{"formula": "AlLiC", "sg": "F-43m", "case": "carriers: electrons", "xc": "PBEsol, with the gap widened to HSE06's", "high-frequency dielectric constant with the band gap corrected to the HSE06 value": 6.5, "static dielectric constant with the band gap corrected to the HSE06 value": 11.7}
{"formula": "ScAgBa2O4", "sg": "P4/mmm", "xc": "PBEsol, with the gap widened to HSE06's", "high-frequency dielectric constant with the band gap corrected to the HSE06 value": 4.3, "static dielectric constant with the band gap corrected to the HSE06 value": 22.6}
{"formula": "GaZn2AsS2", "sg": "Cmc21", "case": "carriers: electrons", "xc": "PBEsol, with the gap widened to HSE06's", "high-frequency dielectric constant with the band gap corrected to the HSE06 value": 6.6, "static dielectric constant with the band gap corrected to the HSE06 value": 9.7}
{"formula": "Hg2GeSe4", "sg": "I-4", "case": "carriers: holes", "xc": "PBEsol, with the gap widened to HSE06's", "high-frequency dielectric constant with the band gap corrected to the HSE06 value": 9.1, "static dielectric constant with the band gap corrected to the HSE06 value": 16.1}
{"formula": "LiNbIrGa", "sg": "F-43m", "case": "carriers: electrons", "xc": "PBEsol, with the gap widened to HSE06's", "high-frequency dielectric constant with the band gap corrected to the HSE06 value": 19.3, "static dielectric constant with the band gap corrected to the HSE06 value": 32.6}
{"formula": "wurtzite MgTe", "sg": "P63mc", "case": "carriers: holes", "xc": "PBEsol, with the gap widened to HSE06's", "high-frequency dielectric constant with the band gap corrected to the HSE06 value": 5.0, "static dielectric constant with the band gap corrected to the HSE06 value": 7.5}
{"formula": "GaAs", "case": "carriers: electrons", "xc": "PBEsol, with the gap widened to HSE06's", "high-frequency dielectric constant with the band gap corrected to the HSE06 value": 11.3, "static dielectric constant with the band gap corrected to the HSE06 value": 13.3}
{"formula": "BeSiAs2", "sg": "Pmc21", "case": "carriers: holes", "xc": "PBEsol, with the gap widened to HSE06's", "high-frequency dielectric constant with the band gap corrected to the HSE06 value": 9.6, "static dielectric constant with the band gap corrected to the HSE06 value": 10.5}